Within r²SCAN+rVV10, a (110)-oriented CrRh₈ surface [I4/mmm, No. 139] (film thickness 11.3 Å) is found to have a density of electronic states g(E) within roughly 0.2 eV on either side of the Fermi level of 1.167 states/eV per atom. Within DFT (PBEsol), a neutral iridium vacancy defect (13-fold site) in Ir₃Ge [I4/mcm, No. 140] (32 atoms/cell) is found to have a density of electronic states g(E) within roughly 0.4 eV on either side of the Fermi level of 0.715 states/eV per atom. Within WC, SrLa2 [P-3m1] (remark: doubtful: it includes the strain energy of another functional's geometry) is found to have an enthalpy of formation of 0.12 eV/atom. Within r²SCAN+D3(BJ), CuNb2Se6 [C2/m] is found to have a density of electronic states g(E) within roughly 0.2 eV on either side of the Fermi level of 0.376 states/eV per atom. A copper dopant on a nickel site in Co₂NiB [C2, No. 5] (substitution level 1/8) was studied in HSE06 hybrid DFT (remark: doubtful: it includes the strain energy of another functional's geometry), where its substitutional energy equals 0.71 eV. Within SCAN, CaHF [Pmc2₁, No. 26] (remark: doubtful: it includes the strain energy of another functional's geometry) is found to have a mixing enthalpy with respect to Pnma CaF₂ and Pnma CaH₂ of 23.12 meV per atom. a (112̄0)-oriented RhNiCu₂ surface [R3̄m, No. 166] (film thickness 6.4 Å) was studied in DFT (PBEsol), where its density of electronic states g(E) within roughly 0.2 eV on either side of the Fermi level equals 1.251 states/eV per atom, its spin polarization near the Fermi level equals -27.34 % and its largest single-site spin moment (m_max) equals 0.496 μ_B. Within HSE06 hybrid DFT, a (101)-oriented NaTlO₂ surface [I4₁/amd, No. 141] (film thickness 4.3 Å) is found to have a ⟨dNN⟩ of 2.139 Å, a slab thickness between the outermost nuclei of 3.289 Å and a smallest interatomic separation of 2.064 Å.